First-principles data

clean CoSi₂(111) surface with Si–Co–Si trilayer termination, surface Co atom (bonded to 7 Si, and to W of the adsorbate; 0.2 Å below the adsorbate-free surface's top heavy atom) beside reacted WF6 (split into F5W (on Co and Si) and F (on Si)), 0.91 nm⁻² coverage / r²SCAN+rVV10 (remark: other products may be lower) / length of the shortest cobalt–silicon bond 2.29 Å / maximum Co–Si bond length 2.59 Å / Co(surface)-W(adsorbate) bond distance 2.27 Å